First-principles data

[r²SCAN] amorphous In-Ga-Zn oxide (In:Ga:Zn = 1:1:2), Zn atom (bonded to 4 O at 1.87 to 2.07 Å), defect-free, quenched sample 8 (remark: such values missed their lab check; a learned potential made the glass): ⁶⁷Zn C_Q = -24.5 MHz, ηQ = 0.53
[PBEsol] Ta2N (space group P-3m1), randomly placed Ru atoms on Ta sites, 12.1 per 100 lattice sites, or 18% of the Ta sites: typical dNN(Ru–Ru) = 2.85 Å, typical separation of Ru from its nearest N neighbour = 2.16 Å, typical separation of Ru from its nearest Ta neighbour = 2.58 Å, typical dNN(N–N) = 2.96 Å, typical separation of N from its nearest Ta neighbour = 2.11 Å, typical dNN(Ta–Ta) = 2.92 Å